Calculated properties

The point defect Rh_Bi in rhombohedral BiAlO3 (1 of 8 replaced) was studied in TASK, where its calculated widest gap near the Fermi level equals 2.240 eV and its calculated gap between filled and empty levels equals 2.240 eV. Within r2SCAN, the (100) surface of LiAuS2 (C2/m) (10.1 Å film) is found to have an ionization potential of 6.14 eV. Mn2Co4PdPtNi8 (I-42m) was studied in r²SCAN-L, where its net moment equals 1.19 μB per atom. Within BEEF-vdW, the (1 0 0) face of Ti5MoCu2 (I4/mmm) (11.1-Å-thick slab) is found to have a work function of 4.30 eV. Within r2SCAN, ordered PbCdSn2Te0.5S3.5 (Cm) (remark: doubtful: it includes the strain energy of another functional's geometry) is found to have an energy of mixing from PbCdSn2Te4 and PbCdSn2S4 in the Imma structure of 6.561 meV/atom. Within optPBE-vdW, La3RhAl3Sn2 (P-62m) is found to have a density of states within about 0.2 eV of the Fermi level of 0.436 states/eV per atom. Within PET-MAD-S 1.6 (machine-learned potential), Y2Pd2Cu3 (C2/m) is found to have an energy of formation of -0.52 eV per atom. ordered Zn0.2Cd0.8Se0.2S0.8 (P1) was studied in Stillinger-Weber (force field), where its bulk modulus equals 64 GPa. The (1 1 0) face of MoRh (P4/mmm) (9.6-Å-thick slab) was studied in r²SCAN+SOC, where its density of states within about 0.2 eV of the Fermi level equals 0.929 states/eV per atom. The point defect V_N× (next to 1 Ge and 3 Zr) in Zr3Ge2SiN8 (Imm2) (28-atom supercell, elemental reference states) was studied in r2SCAN, where its defect formation energy equals 2.81 eV. S substituting for I in AlSeI (C2/m) (1 in 12) was studied in r²SCAN+D3(BJ)-ATM (remark: doubtful), where its net spin moment of the cell equals 0.276 μB and its largest spin moment on one atom equals 0.063 μB. Within PBEsol, Ru2CoNi (P-6m2) is found to have a volume of 12.0 Å³ per atom. Within PBEsol, a neutral Sr vacancy in SrCuCrS3 (P21/m) (24-atom cell, from the pure elements) is found to have a defect formation energy of 4.33 eV. The (1 0 0) face of yttrium nickelate (YNiO3) (Pnma) (8.2-Å-thick slab) was studied in r2SCAN, where its electron affinity equals 5.72 eV. Within r2SCAN, FrNa2Cu3P2 (R-3m) is found to have a lattice constant a of 5.209 Å and a lattice constant c of 24.15 Å. Mo2S2SeTe (Pm) was studied in MACE-MPA-0+D3(BJ) (machine-learned potential), where its shear modulus (Hill average) equals 30.15 GPa, its Young's modulus (Hill average) equals 76.75 GPa and its Poisson's ratio (Hill average) equals 0.273. B2 uranium arsenide was studied in r2SCAN, where its net moment equals 1.47 μB per atom. Within r2SCAN, the point defect Hg_In in Ba2RuInO6 (Fm-3m) (1 of 4 replaced) (remark: not the ground state) is found to have a net spin moment of the cell of 11 μB and a largest spin moment on one atom of 1.768 μB. A neutral Pd vacancy in BaLaPd2Sb2 (P-3m1) (24-atom cell) was studied in HSE06 (remark: doubtful), where its density of states within about 0.4 eV of the Fermi level equals 0.292 states/eV per atom. The (0 1 0) face of Sc2PdCuAl4 (Amm2) (10.3-Å-thick slab) was studied in r²SCAN+rVV10, where its calculated band gap equals 0.00 eV. A (010) thin film of scandium aluminate (ScAlO3) (thickness ≈ 8 Å, indices referred to the ordered cell, Ga substituted for the outermost Sc) was studied in r2SCAN, where its ionization potential equals 6.65 eV. CoAu2CuSn4 (P3m1) was studied in rMS-RPBEl, where its density of states within about 0.4 eV of the Fermi level equals 0.467 states/eV per atom. A (100) thin film of BaZn2InSn (thickness ≈ 9 Å, indices referred to the ordered cell, Tl substituted for the outermost In) was studied in r2SCAN, where its work function equals 3.52 eV. MgY3Pd2CuAl2 (Amm2) was studied in r²SCAN+rVV10, where its energy of formation equals -0.70 eV per atom. The (1 0 0) face of YCuBi2 (P4/nmm) (9.0-Å-thick slab) was studied in PBEsol, where its surface energy equals 0.80 J/m². The point defect Pb_Cu in PtCu3 (Pm-3m) (1 of 24 replaced) was studied in r2SCAN, where its density of states within about 0.4 eV of the Fermi level equals 0.314 states/eV per atom. Within PBEsol, the (010) surface of AgInZrTe3 (P21/m) (6.1 Å film) is found to have a work function of 4.73 eV. Within PBEsol, MgZnGa (C2/m) (remark: without LO-TO splitting) is found to have a top optical phonon of 230 cm⁻¹. Within PBEsol, the (1 0 0) face of Mn2Pd3Au6 (C2/m) (8.6-Å-thick slab) is found to have a density of states within about 0.2 eV of the Fermi level of 0.440 states/eV per atom, a spin polarisation near the Fermi level of -16.85 % and a largest spin moment on one atom of 4.005 μB. The (0 0 1) face of La3In2Ga2 (C2/m) (7.8-Å-thick slab) was studied in r²SCAN+SOC (remark: doubtful: it includes the strain energy of another functional's geometry), where its surface energy equals 0.86 J/m². The point defect Mo_Ge in magnesium orthogermanate (Mg2GeO4) (I41/amd) (1 of 4 replaced) was studied in r²SCAN0, where its calculated gap between filled and empty levels equals 3.359 eV, its net spin moment of the cell equals 2 μB and its largest spin moment on one atom equals 1.643 μB. Within PBEsol, GdCu4Ga (F-43m) is found to have a volume of 14.5 Å³ per atom.